Relaxed structures from a DFT study of interstitial He at the C core of the basal 30° Shockley partial in SiC (P63mc)

They can include metastable forms and reference structures, such as a clean host or a free molecule. Learned potentials proposed many of the starting structures, and made any amorphous part.

The defect in the dipole's cell (C448HeSi448), relaxed in r2SCAN:
897
Lattice="19.1785 -20.1684 -0.681 18.2296 20.1684 0.7312 0 0 12.3107" pbc="T T T"
Si 17.152 0.311 0.036
Si 20.819 -2.2 0.134
C 15.405 -0.331 0.095
Si 11.872 0.262 0.061
C 17.268 -17.957 0.19
Si 20.832 -17.333 0.193
C 20.886 -15.442 0.248
C 20.897 -5.354 0.243
Si 19.106 -4.729 0.23
C 19.054 -2.834 0.16
C 24.432 -2.8 0.185
Si 15.496 -2.22 0.197
Si 26.208 -2.138 0.197
C 15.551 -15.435 0.285
Si 19.112 -14.809 0.259
C 19.14 -12.914 0.29
C 24.501 -12.927 0.313
Si 15.584 -12.288 0.324
Si 20.925 -12.29 0.291
C 15.592 -10.404 0.325
C 20.932 -10.398 0.302
Si 17.369 -9.772 0.302
Si 22.714 -9.763 0.323
C 17.362 -7.88 0.285
C 22.706 -7.861 0.317
Si 15.583 -7.262 0.299
Si 20.919 -7.244 0.284
C 15.564 -5.377 0.273
Si 13.784 -4.758 0.314
Si 24.473 -4.697 0.278
C 13.747 -2.866 0.281
Si 10.251 -2.32 0.341
C 13.805 -12.903 0.364
C 10.257 -10.39 0.427
C 26.287 -10.404 0.384
Si 12.036 -9.774 0.376
C 12.033 -7.893 0.357
Si 10.253 -7.286 0.417
Si 26.285 -7.212 0.392
C 10.249 -5.414 0.421
C 26.28 -5.3 0.358
Si 28.07 -9.769 0.45
C 28.066 -7.857 0.476
Si 8.479 -4.786 0.494
Si 29.894 -4.699 0.543
C 8.486 -2.908 0.533
C 31.672 -5.351 0.596
C 29.939 -2.802 0.603
Si 4.995 -2.222 0.647
Si 8.666 0.246 0.59
C 3.217 -2.845 0.663
Si 31.752 -2.192 0.689
C 5.069 -0.328 0.744
C 31.879 -0.297 0.835
Si 3.321 0.312 0.773
Si 35.418 0.321 0.835
Si 30.141 0.344 0.909
C 3.423 2.202 0.871
Si 7.049 2.786 0.935
C 8.847 2.113 0.987
C 30.202 2.242 1.025
Si 33.738 2.845 0.96
C 7.089 4.684 0.994
Si 5.302 5.337 0.963
Si 7.111 7.86 1.04
Si 28.48 2.972 1.142
Si 10.698 5.296 1.122
Si 32.016 5.375 1.069
C 10.69 7.211 1.123
C 28.49 4.827 1.163
Si 26.71 5.421 1.24
C 26.708 7.298 1.231
Si 12.473 7.852 1.206
Si 28.487 7.905 1.172
C 12.464 9.753 1.216
Si 24.926 10.399 1.227
C 24.928 12.281 1.222
Si 12.472 12.922 1.247
C 24.999 2.252 1.315
C 12.498 4.683 1.26
C 23.183 4.753 1.322
Si 16.078 5.349 1.329
Si 21.405 5.372 1.343
C 16.053 7.246 1.284
C 21.384 7.264 1.309
Si 17.828 7.876 1.305
Si 23.154 7.897 1.284
C 17.818 9.765 1.292
C 23.149 9.776 1.265
Si 14.248 10.389 1.261
Si 19.596 10.398 1.292
C 14.252 12.29 1.281
C 19.602 12.292 1.298
Si 17.827 12.914 1.307
Si 23.158 12.908 1.268
C 17.851 14.804 1.338
C 23.172 14.791 1.298
Si 16.079 15.437 1.337
Si 21.408 15.43 1.335
Si 25.074 0.352 1.437
C 14.343 2.189 1.425
C 19.708 2.215 1.429
Si 12.526 2.785 1.357
Si 17.92 2.837 1.429
Si 23.224 2.865 1.372
C 17.867 4.726 1.36
C 16.13 17.333 1.398
Si 17.919 17.963 1.415
C 23.344 -0.298 1.527
Si 19.81 0.32 1.537
C 17.999 19.859 1.492
C 18.064 -0.322 1.578
Si 14.457 0.297 1.605
C 19.928 -17.959 1.718
Si 18.164 -17.329 1.737
C 16.397 -2.847 1.735
C 21.731 -2.823 1.696
Si 18.153 -2.211 1.688
Si 23.502 -2.182 1.69
C 12.668 -0.354 1.702
C 18.214 -15.439 1.792
Si 16.445 -14.805 1.823
Si 21.791 -14.815 1.796
C 21.818 -12.916 1.828
Si 18.251 -12.29 1.834
Si 23.606 -12.294 1.85
C 18.26 -10.402 1.84
Si 20.038 -9.768 1.838
C 14.695 -7.881 1.847
C 20.031 -7.872 1.825
Si 18.248 -7.253 1.817
C 18.227 -5.365 1.781
C 23.582 -5.335 1.819
Si 16.443 -4.74 1.794
Si 21.783 -4.718 1.776
C 27.206 -2.722 1.816
Si 12.831 -2.236 1.81
C 16.47 -12.913 1.854
Si 12.923 -12.275 1.914
C 12.927 -10.398 1.906
C 23.609 -10.397 1.868
Si 14.702 -9.772 1.867
Si 25.393 -9.761 1.913
C 25.388 -7.849 1.92
Si 12.914 -7.267 1.884
Si 23.597 -7.231 1.861
C 12.895 -5.381 1.868
Si 11.114 -4.76 1.943
Si 27.191 -4.655 1.903
Si 9.364 -9.774 1.974
C 9.362 -7.899 1.962
Si 7.588 -7.277 2.021
Si 28.965 -7.225 2.033
C 7.596 -5.402 2.043
C 11.069 -2.836 1.95
C 28.975 -5.319 2.05
Si 5.837 -4.751 2.103
Si 7.662 -2.261 2.112
Si 29.051 -2.16 2.143
Si 32.58 -4.723 2.159
C 5.873 -2.857 2.16
C 32.631 -2.826 2.226
Si 2.344 -2.209 2.213
C 7.82 -0.369 2.186
Si 34.43 -2.202 2.265
C 2.414 -0.314 2.289
Si 0.663 0.318 2.313
Si 6.02 0.286 2.272
Si 27.635 0.55 2.347
C 34.519 -0.306 2.364
Si 32.761 0.329 2.401
C 6.122 2.173 2.441
Si 4.341 2.819 2.427
C 29.274 -0.294 2.454
C 32.844 2.219 2.495
C 4.393 4.712 2.486
Si 9.781 2.726 2.618
Si 31.091 2.861 2.565
C 9.791 4.644 2.625
C 31.124 4.75 2.614
Si 8 5.308 2.558
C 8.008 7.221 2.584
C 27.62 2.369 2.705
Si 29.37 5.419 2.694
C 29.376 7.296 2.703
Si 9.792 7.848 2.652
C 9.787 9.754 2.679
Si 11.569 10.391 2.745
Si 25.852 2.918 2.825
C 25.828 4.791 2.798
Si 13.396 5.328 2.801
Si 24.054 5.397 2.845
C 13.376 7.23 2.761
C 24.043 7.282 2.821
Si 15.154 7.865 2.811
Si 20.494 7.884 2.846
Si 25.817 7.904 2.777
C 15.144 9.758 2.806
C 20.486 9.77 2.829
C 25.815 9.777 2.758
Si 16.925 10.394 2.828
Si 22.262 10.402 2.809
C 11.569 12.299 2.771
C 16.931 12.29 2.841
C 22.267 12.29 2.81
Si 15.152 12.914 2.83
Si 20.494 12.914 2.838
C 11.608 2.135 2.898
C 22.358 2.23 2.931
C 15.192 4.713 2.869
C 20.528 4.736 2.894
Si 18.746 5.361 2.891
C 18.721 7.255 2.85
C 15.177 14.807 2.861
C 20.515 14.801 2.868
Si 18.747 15.435 2.886
C 18.792 17.329 2.943
C 26.055 -0.247 2.99
Si 22.448 0.335 3.047
C 17.04 2.205 2.977
Si 15.241 2.823 2.952
Si 20.578 2.847 2.953
C 15.407 -0.335 3.135
C 20.702 -0.312 3.095
Si 17.153 0.31 3.091
C 19.052 -2.834 3.241
Si 20.816 -2.199 3.215
C 17.268 -17.957 3.267
Si 20.833 -17.333 3.269
C 20.886 -15.442 3.325
Si 19.112 -14.809 3.336
C 15.564 -5.377 3.347
C 20.897 -5.354 3.322
Si 19.105 -4.729 3.309
C 13.745 -2.868 3.335
C 24.449 -2.788 3.262
Si 15.494 -2.223 3.261
Si 26.236 -2.118 3.28
Si 11.792 0.253 3.295
C 15.552 -15.434 3.362
C 13.806 -12.903 3.441
C 19.14 -12.914 3.368
C 24.499 -12.924 3.391
Si 15.584 -12.288 3.401
Si 20.925 -12.29 3.368
C 15.592 -10.404 3.4
C 20.932 -10.399 3.38
Si 17.369 -9.772 3.379
Si 22.713 -9.764 3.401
C 12.033 -7.893 3.434
C 17.362 -7.88 3.361
C 22.705 -7.863 3.395
Si 15.583 -7.262 3.377
Si 20.918 -7.245 3.362
C 26.283 -5.3 3.434
Si 13.784 -4.759 3.385
Si 24.479 -4.69 3.355
C 10.256 -10.389 3.505
C 26.288 -10.404 3.461
Si 12.036 -9.774 3.452
Si 28.07 -9.769 3.528
Si 10.252 -7.287 3.485
Si 26.285 -7.212 3.468
C 10.247 -5.417 3.491
C 28.067 -7.856 3.553
Si 8.475 -4.792 3.582
Si 29.893 -4.701 3.625
C 8.473 -2.919 3.641
Si 10.229 -2.319 3.592
C 31.671 -5.351 3.674
C 3.216 -2.845 3.734
C 29.935 -2.804 3.693
Si 4.994 -2.223 3.715
Si 31.747 -2.188 3.773
C 5.071 -0.328 3.783
Si 3.321 0.311 3.829
Si 8.59 0.259 3.824
C 31.859 -0.294 3.932
Si 35.42 0.321 3.914
C 3.424 2.202 3.945
Si 30.101 0.352 4.004
Si 7.034 2.801 4.02
Si 33.738 2.846 4.037
Si 5.298 5.342 4.041
C 8.81 2.135 4.082
C 30.204 2.24 4.109
C 7.081 4.694 4.074
Si 32.017 5.375 4.146
Si 7.111 7.859 4.117
C 10.216 -0.511 4.151
Si 28.474 2.928 4.229
C 28.486 4.803 4.245
Si 10.7 5.296 4.196
C 10.69 7.211 4.2
C 12.503 4.687 4.331
Si 26.712 5.415 4.319
C 26.709 7.295 4.309
Si 12.473 7.851 4.283
Si 28.487 7.907 4.25
C 12.464 9.752 4.293
C 23.149 9.776 4.342
Si 14.248 10.389 4.339
Si 24.926 10.4 4.304
C 24.928 12.282 4.299
Si 12.471 12.922 4.325
Si 23.157 12.908 4.344
C 24.999 2.261 4.39
Si 12.538 2.795 4.428
Si 23.225 2.866 4.447
C 17.865 4.724 4.438
C 23.182 4.754 4.399
Si 16.077 5.348 4.407
Si 21.405 5.373 4.42
C 16.052 7.244 4.362
C 21.384 7.265 4.387
Si 17.828 7.875 4.382
Si 23.154 7.897 4.361
C 17.817 9.764 4.37
Si 19.596 10.398 4.37
C 14.252 12.29 4.359
C 19.602 12.292 4.376
Si 17.827 12.914 4.385
C 17.851 14.804 4.416
C 23.172 14.791 4.371
Si 16.08 15.437 4.415
Si 21.408 15.43 4.41
Si 25.114 0.369 4.498
C 14.358 2.19 4.497
C 19.705 2.215 4.508
Si 17.917 2.835 4.507
C 16.131 17.333 4.476
Si 17.92 17.963 4.493
C 23.364 -0.289 4.587
Si 19.8 0.319 4.616
C 18 19.858 4.572
C 18.045 -0.321 4.657
Si 14.54 0.297 4.665
C 19.931 -17.96 4.796
Si 18.165 -17.33 4.815
C 16.385 -2.843 4.813
C 21.735 -2.82 4.771
Si 18.145 -2.209 4.766
Si 23.507 -2.174 4.762
C 12.85 -0.368 4.75
C 18.214 -15.44 4.87
Si 16.445 -14.805 4.901
Si 21.788 -14.811 4.874
C 16.47 -12.912 4.932
C 21.816 -12.914 4.905
Si 18.251 -12.29 4.912
Si 23.605 -12.294 4.928
C 18.259 -10.402 4.917
C 23.61 -10.397 4.947
Si 14.707 -9.777 4.945
Si 20.038 -9.768 4.916
C 14.705 -7.893 4.925
C 20.029 -7.872 4.902
Si 18.246 -7.253 4.895
Si 23.598 -7.231 4.937
C 12.927 -5.418 4.945
C 18.223 -5.364 4.859
C 23.583 -5.335 4.894
Si 16.437 -4.738 4.872
Si 21.785 -4.717 4.852
C 27.197 -2.732 4.897
Si 12.875 -2.262 4.882
Si 12.924 -12.274 4.991
C 12.928 -10.396 4.984
Si 25.394 -9.76 4.991
C 9.364 -7.89 5.04
C 25.388 -7.848 4.997
Si 12.93 -7.286 4.961
Si 11.153 -4.837 5.017
Si 27.188 -4.659 4.982
C 11.167 -3.007 5.017
Si 9.365 -9.77 5.053
Si 7.587 -7.278 5.1
Si 28.965 -7.226 5.111
C 7.588 -5.405 5.123
C 28.973 -5.322 5.129
Si 5.826 -4.757 5.181
Si 32.582 -4.724 5.235
C 5.838 -2.872 5.238
Si 7.595 -2.255 5.19
Si 29.022 -2.148 5.222
C 32.636 -2.829 5.302
Si 2.351 -2.209 5.291
Si 34.432 -2.202 5.341
C 7.595 -0.362 5.267
C 2.433 -0.314 5.366
C 34.526 -0.307 5.439
Si 0.671 0.317 5.391
Si 5.914 0.303 5.357
C 29.161 -0.263 5.515
Si 32.773 0.33 5.47
C 6.096 2.187 5.52
Si 4.329 2.832 5.507
C 32.847 2.221 5.572
Si 31.096 2.863 5.64
C 4.386 4.72 5.564
Si 8.002 5.309 5.635
Si 9.797 2.738 5.685
C 9.796 4.651 5.701
C 31.126 4.752 5.691
C 8.008 7.221 5.662
Si 9.793 7.848 5.73
C 27.591 2.373 5.778
Si 29.371 5.421 5.763
C 13.374 7.228 5.839
C 29.377 7.297 5.777
C 9.787 9.754 5.757
C 25.816 9.78 5.835
Si 11.569 10.391 5.823
C 11.569 12.299 5.849
C 10.232 -0.506 5.859
Si 25.837 2.929 5.9
C 15.19 4.712 5.949
C 25.822 4.798 5.877
Si 13.394 5.324 5.882
Si 24.051 5.401 5.923
C 18.722 7.255 5.928
C 24.042 7.285 5.898
Si 15.154 7.864 5.889
Si 20.494 7.884 5.924
Si 25.818 7.905 5.854
C 15.143 9.758 5.884
C 20.486 9.77 5.907
Si 16.925 10.393 5.906
Si 22.262 10.402 5.886
C 16.931 12.29 5.919
C 22.268 12.291 5.887
Si 15.152 12.914 5.907
Si 20.495 12.915 5.915
C 15.178 14.806 5.938
C 20.516 14.802 5.946
C 25.948 -0.285 6.047
C 11.638 2.154 5.96
C 22.361 2.23 6.008
Si 15.237 2.822 6.033
Si 20.58 2.847 6.03
C 20.529 4.735 5.971
Si 18.747 5.36 5.968
Si 18.748 15.436 5.964
C 18.795 17.33 6.021
Si 22.459 0.335 6.114
Si 27.59 0.554 6.141
C 17.037 2.206 6.059
C 15.4 -0.33 6.244
C 20.709 -0.312 6.167
Si 11.871 0.265 6.195
Si 17.149 0.311 6.188
C 17.268 -17.957 6.346
Si 20.832 -17.333 6.349
C 19.053 -2.834 6.315
C 24.432 -2.8 6.341
Si 20.819 -2.2 6.29
C 15.551 -15.435 6.44
C 20.885 -15.442 6.403
Si 19.112 -14.809 6.414
C 19.14 -12.913 6.445
Si 20.925 -12.29 6.446
C 17.362 -7.879 6.44
Si 20.918 -7.244 6.439
C 15.562 -5.375 6.428
C 20.897 -5.354 6.398
Si 19.106 -4.729 6.385
Si 24.473 -4.697 6.434
C 13.742 -2.861 6.433
Si 15.493 -2.219 6.35
Si 26.209 -2.138 6.352
C 13.805 -12.903 6.519
C 24.501 -12.927 6.468
Si 15.584 -12.288 6.48
C 15.592 -10.403 6.48
C 20.932 -10.398 6.458
C 26.287 -10.404 6.539
Si 12.036 -9.773 6.531
Si 17.369 -9.772 6.457
Si 22.714 -9.763 6.478
C 12.032 -7.891 6.512
C 22.706 -7.861 6.473
Si 15.582 -7.26 6.455
Si 26.285 -7.212 6.547
C 26.28 -5.3 6.514
Si 13.782 -4.755 6.468
Si 10.244 -2.312 6.482
C 10.257 -10.39 6.582
Si 28.07 -9.769 6.606
C 28.066 -7.857 6.632
Si 10.252 -7.283 6.573
C 10.248 -5.41 6.577
Si 8.477 -4.783 6.649
Si 29.894 -4.699 6.698
C 8.482 -2.903 6.685
Si 8.628 0.249 6.702
C 31.672 -5.351 6.751
C 3.216 -2.845 6.818
C 29.939 -2.802 6.758
Si 4.994 -2.222 6.802
Si 31.752 -2.192 6.844
C 5.067 -0.328 6.898
Si 3.32 0.312 6.929
C 31.879 -0.297 6.991
Si 35.419 0.321 6.991
C 3.422 2.202 7.026
Si 30.141 0.344 7.065
C 8.838 2.112 7.136
Si 7.045 2.788 7.09
Si 33.738 2.845 7.116
C 7.088 4.685 7.149
Si 5.301 5.338 7.118
C 30.202 2.242 7.18
Si 32.016 5.375 7.224
Si 7.111 7.86 7.195
Si 28.48 2.972 7.297
C 28.49 4.827 7.318
Si 10.699 5.295 7.276
C 10.69 7.21 7.279
Si 28.487 7.905 7.328
C 12.498 4.682 7.416
Si 26.71 5.421 7.396
C 16.053 7.245 7.439
C 26.708 7.298 7.387
Si 12.473 7.852 7.361
Si 23.154 7.897 7.439
C 12.464 9.752 7.371
C 17.818 9.765 7.447
C 23.149 9.776 7.421
Si 14.248 10.389 7.417
Si 19.596 10.398 7.447
Si 24.926 10.4 7.382
C 14.252 12.29 7.436
C 24.928 12.281 7.378
Si 12.472 12.922 7.403
Si 23.157 12.908 7.424
C 24.999 2.252 7.471
Si 12.527 2.782 7.515
Si 23.224 2.865 7.527
C 17.866 4.726 7.515
C 23.183 4.753 7.478
Si 16.078 5.349 7.484
Si 21.405 5.372 7.498
C 21.384 7.264 7.465
Si 17.828 7.875 7.46
C 19.603 12.292 7.454
Si 17.827 12.914 7.462
C 17.851 14.804 7.493
C 23.172 14.791 7.454
Si 16.08 15.437 7.493
Si 21.408 15.43 7.49
Si 25.074 0.352 7.592
C 14.345 2.189 7.58
C 19.708 2.215 7.584
Si 17.92 2.836 7.584
C 16.13 17.333 7.554
Si 17.92 17.963 7.57
C 18 19.859 7.648
C 18.062 -0.322 7.732
C 23.343 -0.298 7.682
Si 19.809 0.32 7.691
Si 18.152 -2.21 7.843
Si 23.502 -2.182 7.845
Si 14.459 0.296 7.758
C 19.929 -17.959 7.874
Si 18.165 -17.329 7.893
C 18.214 -15.44 7.948
C 18.226 -5.365 7.936
Si 16.442 -4.739 7.949
Si 21.782 -4.718 7.931
C 16.395 -2.846 7.889
C 21.731 -2.823 7.851
C 12.677 -0.346 7.861
Si 16.445 -14.805 7.978
Si 21.791 -14.815 7.951
C 16.47 -12.913 8.009
C 21.818 -12.916 7.983
Si 18.251 -12.29 7.989
Si 23.605 -12.294 8.005
C 18.26 -10.402 7.995
C 23.609 -10.397 8.024
Si 14.702 -9.771 8.022
Si 20.038 -9.768 7.993
C 14.694 -7.88 8.003
C 20.031 -7.872 7.98
Si 12.912 -7.264 8.039
Si 18.248 -7.253 7.972
Si 23.597 -7.231 8.016
C 12.893 -5.376 8.023
C 23.582 -5.335 7.975
C 27.206 -2.722 7.971
Si 12.831 -2.229 7.965
Si 12.923 -12.275 8.069
C 12.927 -10.397 8.062
Si 9.364 -9.773 8.13
Si 25.393 -9.761 8.068
C 9.362 -7.897 8.117
C 25.388 -7.849 8.075
Si 11.113 -4.751 8.098
Si 27.191 -4.655 8.059
C 11.065 -2.82 8.104
He 10.252 0.057 8.094
Si 7.589 -7.275 8.176
Si 28.965 -7.225 8.188
C 7.597 -5.398 8.199
C 28.975 -5.319 8.206
Si 5.837 -4.75 8.258
Si 32.58 -4.723 8.314
C 5.873 -2.857 8.316
Si 7.661 -2.254 8.268
Si 29.051 -2.16 8.298
C 7.814 -0.363 8.338
C 32.631 -2.826 8.382
Si 2.345 -2.209 8.369
Si 34.43 -2.202 8.42
C 2.416 -0.314 8.446
Si 6.02 0.285 8.428
C 34.519 -0.306 8.519
Si 0.664 0.318 8.469
Si 27.635 0.55 8.503
C 29.274 -0.294 8.609
Si 32.761 0.329 8.556
C 6.121 2.175 8.597
C 32.844 2.219 8.65
Si 4.341 2.82 8.583
C 4.392 4.713 8.641
Si 31.092 2.861 8.721
Si 7.999 5.308 8.713
C 8.008 7.221 8.739
Si 9.78 2.727 8.775
C 9.791 4.644 8.78
C 31.124 4.75 8.769
Si 29.37 5.419 8.849
Si 9.792 7.848 8.807
C 9.787 9.754 8.834
C 27.62 2.369 8.86
C 13.376 7.23 8.916
C 29.376 7.296 8.858
Si 25.818 7.904 8.932
C 25.815 9.778 8.913
Si 11.569 10.391 8.9
C 11.569 12.299 8.927
Si 25.852 2.918 8.98
C 15.192 4.713 9.024
C 20.528 4.736 9.049
C 25.827 4.791 8.953
Si 13.396 5.329 8.956
Si 18.746 5.36 9.046
Si 24.054 5.397 9
C 18.721 7.255 9.006
C 24.043 7.282 8.976
Si 15.155 7.865 8.966
Si 20.494 7.884 9.001
C 15.144 9.758 8.962
C 20.486 9.77 8.984
Si 16.925 10.394 8.984
Si 22.262 10.402 8.964
C 16.931 12.29 8.997
C 22.267 12.29 8.965
Si 15.152 12.914 8.985
Si 20.494 12.914 8.993
C 15.177 14.807 9.016
C 20.515 14.801 9.024
Si 18.747 15.435 9.041
C 26.055 -0.247 9.145
C 11.613 2.133 9.062
C 17.041 2.205 9.133
C 22.357 2.23 9.086
Si 15.242 2.823 9.107
Si 20.578 2.847 9.109
C 18.793 17.329 9.099
C 20.701 -0.312 9.249
Si 17.155 0.31 9.247
Si 22.447 0.335 9.202
C 15.41 -0.334 9.292
C 17.268 -17.957 9.423
Si 20.834 -17.333 9.425
C 19.051 -2.834 9.396
C 24.449 -2.788 9.417
Si 15.494 -2.222 9.416
Si 20.816 -2.199 9.369
Si 26.236 -2.118 9.436
C 15.552 -15.434 9.517
C 20.886 -15.443 9.48
Si 19.112 -14.809 9.491
C 19.14 -12.914 9.523
C 24.499 -12.924 9.546
Si 20.925 -12.29 9.523
C 20.932 -10.399 9.535
Si 17.369 -9.772 9.534
C 17.362 -7.879 9.516
Si 15.583 -7.261 9.532
Si 20.918 -7.245 9.518
C 15.563 -5.376 9.503
C 20.896 -5.354 9.477
Si 13.783 -4.757 9.54
Si 19.105 -4.729 9.464
Si 24.479 -4.69 9.511
C 13.744 -2.866 9.491
Si 11.831 0.255 9.495
C 13.806 -12.903 9.597
Si 15.585 -12.288 9.556
C 15.592 -10.403 9.555
C 26.288 -10.404 9.617
Si 12.036 -9.773 9.607
Si 22.713 -9.764 9.556
C 12.033 -7.891 9.589
C 22.705 -7.863 9.551
Si 10.252 -7.284 9.64
Si 26.285 -7.212 9.623
C 10.248 -5.412 9.646
C 26.283 -5.3 9.589
C 10.256 -10.389 9.66
Si 28.07 -9.769 9.683
C 28.067 -7.856 9.709
Si 8.476 -4.787 9.738
C 31.671 -5.351 9.829
Si 29.893 -4.701 9.78
C 8.475 -2.911 9.798
C 29.935 -2.804 9.848
Si 10.232 -2.31 9.76
C 3.218 -2.845 9.89
Si 4.997 -2.222 9.872
Si 31.747 -2.188 9.929
C 5.078 -0.327 9.944
Si 3.325 0.311 9.987
Si 8.592 0.262 10
C 31.859 -0.294 10.087
Si 35.421 0.321 10.069
C 3.425 2.201 10.101
Si 30.101 0.352 10.16
C 8.81 2.139 10.239
Si 7.033 2.802 10.175
Si 33.738 2.846 10.193
C 7.081 4.694 10.229
Si 5.298 5.343 10.196
C 30.204 2.24 10.264
Si 32.018 5.375 10.301
Si 7.111 7.859 10.273
C 10.229 -0.498 10.351
Si 28.474 2.928 10.384
C 28.486 4.803 10.4
Si 10.701 5.296 10.352
C 10.691 7.211 10.355
Si 12.473 7.852 10.439
Si 28.487 7.907 10.405
C 12.464 9.752 10.449
C 24.999 2.261 10.545
C 12.505 4.69 10.488
Si 26.712 5.415 10.474
C 16.052 7.245 10.517
C 21.384 7.265 10.542
C 26.709 7.295 10.464
Si 17.828 7.875 10.538
Si 23.154 7.897 10.517
C 17.818 9.765 10.525
C 23.149 9.777 10.498
Si 14.248 10.389 10.494
Si 19.596 10.398 10.525
Si 24.926 10.4 10.459
C 14.252 12.29 10.514
C 19.602 12.292 10.532
C 24.929 12.282 10.454
Si 12.471 12.922 10.48
Si 17.827 12.914 10.54
Si 23.158 12.909 10.499
C 23.173 14.792 10.527
Si 12.541 2.799 10.585
Si 23.225 2.866 10.602
C 17.865 4.725 10.593
C 23.182 4.754 10.555
Si 16.077 5.348 10.562
Si 21.405 5.373 10.575
C 17.851 14.804 10.571
Si 16.08 15.437 10.57
Si 21.408 15.431 10.566
C 16.131 17.333 10.631
Si 17.92 17.963 10.648
C 23.364 -0.289 10.743
Si 25.114 0.369 10.653
C 14.362 2.191 10.654
C 19.706 2.215 10.663
Si 17.918 2.835 10.662
C 18.001 19.858 10.727
C 18.045 -0.32 10.814
Si 14.551 0.298 10.828
Si 19.8 0.32 10.771
C 21.735 -2.82 10.926
Si 18.145 -2.209 10.921
Si 23.507 -2.174 10.917
C 12.867 -0.371 10.933
C 19.931 -17.961 10.951
Si 18.166 -17.33 10.97
C 18.214 -15.44 11.025
Si 21.788 -14.812 11.03
Si 18.246 -7.253 11.05
C 18.223 -5.364 11.015
C 23.583 -5.335 11.049
Si 16.437 -4.738 11.028
Si 21.785 -4.717 11.007
C 16.385 -2.843 10.969
Si 12.88 -2.265 11.044
Si 16.445 -14.806 11.056
C 16.47 -12.912 11.087
C 21.817 -12.914 11.061
Si 12.924 -12.274 11.146
Si 18.251 -12.29 11.067
Si 23.605 -12.294 11.083
C 12.928 -10.396 11.139
C 18.259 -10.402 11.072
C 23.61 -10.397 11.102
Si 14.707 -9.777 11.1
Si 20.038 -9.768 11.071
Si 25.394 -9.76 11.146
C 14.706 -7.894 11.08
C 20.029 -7.872 11.058
Si 12.93 -7.286 11.117
Si 23.598 -7.231 11.092
C 12.928 -5.419 11.101
Si 27.188 -4.659 11.137
C 27.197 -2.732 11.052
Si 9.365 -9.77 11.208
C 9.365 -7.89 11.195
C 25.388 -7.848 11.152
Si 11.155 -4.837 11.173
C 11.171 -3.008 11.178
Si 7.588 -7.277 11.255
Si 28.965 -7.226 11.266
C 7.589 -5.404 11.278
C 28.973 -5.322 11.284
Si 5.827 -4.756 11.336
Si 32.582 -4.724 11.391
C 5.842 -2.87 11.395
Si 7.601 -2.252 11.352
Si 2.352 -2.209 11.446
Si 29.022 -2.148 11.377
C 7.613 -0.359 11.449
C 32.635 -2.829 11.457
Si 34.432 -2.202 11.496
C 2.434 -0.314 11.522
Si 0.672 0.317 11.546
Si 5.926 0.302 11.52
C 34.525 -0.307 11.594
Si 32.772 0.33 11.625
C 29.161 -0.263 11.67
C 6.099 2.188 11.677
C 32.847 2.221 11.727
Si 4.331 2.831 11.663
C 4.387 4.72 11.719
Si 9.801 2.739 11.842
Si 31.096 2.863 11.795
C 31.126 4.752 11.846
Si 8.002 5.309 11.79
C 8.008 7.221 11.817
C 27.591 2.373 11.933
C 9.797 4.652 11.857
Si 29.371 5.421 11.918
C 29.377 7.297 11.933
Si 9.793 7.848 11.885
C 9.787 9.754 11.912
C 25.822 4.798 12.033
Si 13.395 5.326 12.038
C 13.374 7.229 11.995
Si 15.154 7.865 12.044
Si 25.818 7.905 12.009
C 15.143 9.758 12.039
C 25.816 9.78 11.99
Si 11.569 10.391 11.978
Si 22.262 10.403 12.042
C 11.569 12.299 12.005
C 22.268 12.292 12.043
C 10.247 -0.519 12.061
C 11.639 2.152 12.114
Si 25.837 2.929 12.055
C 15.191 4.713 12.105
C 20.529 4.736 12.127
Si 18.747 5.36 12.123
Si 24.051 5.401 12.078
C 18.722 7.255 12.083
C 24.042 7.285 12.053
Si 20.494 7.884 12.079
C 20.486 9.77 12.062
Si 16.925 10.393 12.061
C 16.931 12.29 12.074
Si 15.152 12.914 12.063
Si 20.495 12.915 12.071
C 15.178 14.806 12.094
C 20.517 14.802 12.101
Si 18.749 15.436 12.119
C 25.948 -0.285 12.202
C 17.038 2.206 12.215
C 22.361 2.23 12.163
Si 15.239 2.823 12.189
Si 20.58 2.847 12.186
C 18.796 17.33 12.177
C 20.71 -0.312 12.322
Si 22.459 0.335 12.27
Si 27.59 0.554 12.297
